DFT results

r2SCAN predicts that Ti4Ta2In (C2/m) has an E_form of -0.06 eV/atom.
r2SCAN+rVV10 gives AlGeNaSe3 (P21/m) an E_form of -0.85 eV/atom.
r2SCAN predicts that Al2CuGd3Mg3 (P-62m) has an E_form of -0.28 eV/atom.
r2SCAN predicts that ThMn2Si2 (I4/mmm) has an E_form of -0.64 eV/atom.
r2SCAN predicts that AuMo4V5 (P4/mmm) has an E_form of -0.10 eV/atom.
r2SCAN predicts that Na3Ag2IrO6 (C2/m) has an E_form of -0.98 eV/atom.
r2SCAN+rVV10 predicts that C6H18Si2Te (C2/c) has an E_form of -0.23 eV/atom.
r2SCAN gives Ag3Ga4La2Zn (P-4m2) an E_form of -0.45 eV/atom.
r2SCAN+U gives F12Ni3Rb2Rh (R-3m) an E_form of -2.34 eV/atom.
r2SCAN predicts that Hf6AuBi2 (P-62m) has an E_form of -0.27 eV/atom.
r2SCAN+rVV10 predicts that CaCs4Se9Sn3 (R3) has an E_form of -1.15 eV/atom.
r2SCAN gives AlBaNi2 (Pmmn) an E_form of -0.28 eV/atom.
r2SCAN gives NbCrFe (Imma) an E_form of 0.09 eV/atom.
r2SCAN+rVV10 predicts that C11H9NO4 (P-1) has an E_form of -0.37 eV/atom.
r2SCAN gives LaN3Os (P21/c) an E_form of -0.51 eV/atom.
r2SCAN gives BiSnTi4 (C2/m) an E_form of -0.26 eV/atom.
r2SCAN gives Cr4Si7Zr4 (I4/mmm) an E_form of -0.60 eV/atom.
r2SCAN predicts that UVC2 (Pnma) has an E_form of -0.48 eV/atom.
r2SCAN gives AuBaCa2La (P4/mmm) an E_form of -0.31 eV/atom.
r2SCAN predicts that Mg2GeO4 (Imma) has an E_form of -2.52 eV/atom.
r2SCAN+rVV10 predicts that AsBi2Te3Y6 (C2/m) has an E_form of -1.49 eV/atom.
r2SCAN gives InLi2Pt (F-43m) an E_form of -0.63 eV/atom.
r2SCAN predicts that Si10TaV2W2 (I4/mmm) has an E_form of -0.36 eV/atom.
r2SCAN predicts that CaLaNi4Sn2 (P-6m2) has an E_form of -0.40 eV/atom.